{"compound": "pristine Cu(100)", "system": "Mo(CO)6 adsorbed, 1.01 nm² cell", "method": "RPBE//r²SCAN+rVV10", "remark": "not checked against measurements", "molecular adsorption energy (negative if bound) [eV]": 0.44}
{"compound": "amorphous HfO2 with 6.7 OH per nm²", "system": "trimethylindium adsorbed on a full inhibitor layer of butanethiol (bound by BuSH + OH* → C4H9S* + H2O; 3.3 per nm²), less one molecule per cell,, 1.19 nm² cell", "method": "HSE06-D3(BJ)//r²SCAN+rVV10", "remark": "not checked against measurements; one patch of a glass that a learned potential made", "molecular adsorption energy (negative if bound) [eV]": -1.11}
{"compound": "(2×1)-O/W(110) with 1/2 ML of O at 3-fold sites", "system": "tricarbonyl(trimethylenemethane)ruthenium adsorbed on a full inhibitor layer of (dimethylamino)trimethylsilane (bound by SiMe3(NMe2) → SiC3H9* + C2H6N*; 1.2 per nm²), 1.70 nm² cell", "method": "r²SCAN+rVV10", "remark": "not checked against measurements; the inhibitors move aside, over an unknown barrier", "molecular adsorption energy (negative if bound) [eV]": -0.89}
{"compound": "methylated amorphous SiO2 (a model of SiOCH), with 2.8 Si-CH3 and 1.4 OH per nm²", "system": "tricarbonyl(trimethylenemethane)ruthenium adsorbed on a full inhibitor layer of (tert-butyl)(dimethylamino)dimethylsilane (bound by SiMe2(tBu)(NMe2) + H* → SiC6H15* + C2H7N; 0.7 per nm²), 1.45 nm² cell", "method": "rev-vdW-DF2//r²SCAN+rVV10", "remark": "not checked against measurements; one patch of a glass that a learned potential made; the slab may have a lower form", "molecular adsorption energy (negative if bound) [eV]": -0.52}
{"compound": "pristine Ru(0001)", "system": "(cyclopentadienyl)tris(dimethylamido)hafnium adsorbed on a full inhibitor layer of butyltrihydroxysilane (bound by Si(nBu)(OH)3 → SiC4H11O3* + ½ H2; 5.1 per nm²), less one molecule per cell,, 1.57 nm² cell", "method": "r²SCAN+rVV10", "remark": "not checked against measurements; the reference layer relaxed to a lower form", "molecular adsorption energy (negative if bound) [eV]": -0.73}
{"compound": "pristine (100) surface of TiN", "system": "Mo(CO)6 adsorbed on a full inhibitor layer of acetic acid (bound by AcOH → C2H3O2* + ½ H2; 5.6 per nm²), 1.78 nm² cell", "method": "r²SCAN+rVV10", "remark": "not checked against measurements", "molecular adsorption energy (negative if bound) [eV]": -0.50}
{"compound": "amorphous Al2O3 with 7.2 OH/nm²", "system": "MoCl5 adsorbed on a full inhibitor layer of trimethoxy(phenyl)silane (bound by SiPh(OMe)3 + H* → SiC8H11O2* + CH4O; 1.8 per nm²), 1.11 nm² cell", "method": "optB88-vdW//r²SCAN+rVV10", "remark": "not checked against measurements; one patch of a glass that a learned potential made; the slab has a lower form", "molecular adsorption energy (negative if bound) [eV]": -1.09}
{"compound": "wurtzite-type CoO(0001) surface with a bridging OH coverage of 5.7 nm⁻² (model of the native oxide of Co)", "system": "MoO2Cl2 adsorbed on a full inhibitor layer of acetylacetone (enol) (bound by Hacac + OH* → C5H7O2* + H2O; 2.8 per nm²), 1.40 nm² cell", "method": "rev-vdW-DF2//r²SCAN+rVV10", "remark": "not checked against measurements; includes a rearrangement of the surface; this method nearly closes the oxide's gap", "molecular adsorption energy (negative if bound) [eV]": -2.30}
{"compound": "(0001) face of beta-Si3N4 with a mixed termination of 6.0 Cl and 6.0 NH per square nanometre", "system": "tricarbonyl(2,3-dimethylbutadiene)ruthenium adsorbed, 1.50 nm² cell", "method": "ωB97M-V//r²SCAN+rVV10", "remark": "not checked against measurements", "molecular adsorption energy (negative if bound) [eV]": -0.53}
{"compound": "pristine Mo(110)", "system": "MoF6 adsorbed on a full inhibitor layer of trimethoxy(propyl)silane (bound by Si(nPr)(OMe)3 → SiC5H13O2* + CH2O* + ½ H2; 2.0 per nm²), less one molecule per cell,, 1.54 nm² cell", "method": "r²SCAN+rVV10", "remark": "not checked against measurements; the reference layer relaxed to a lower form", "molecular adsorption energy (negative if bound) [eV]": -5.00}
{"compound": "Si(100)-(2×1), with one H on each dimer atom, carrying the product of Mo(C6H6)2 → Mo(C6H6)* + C6H6", "system": "H2 adsorbed, 1.18 nm² cell", "method": "optB88-vdW//r²SCAN+rVV10", "remark": "not checked against measurements; a bond of the adsorbed molecule is much longer than in the gas; the precursor's own reaction is doubtful", "molecular adsorption energy (negative if bound) [eV]": -0.66}
{"compound": "disordered RuO2 layer on Ru(0001), with 3.8 OH per nm² (a model of ruthenium's native oxide), carrying the product of O-H* + MoOF4 → O-MoOF3* + HF", "system": "H2 adsorbed, 1.57 nm² cell", "method": "r²SCAN+rVV10", "remark": "not checked against measurements; one patch of a glass that a learned potential made", "molecular adsorption energy (negative if bound) [eV]": -0.11}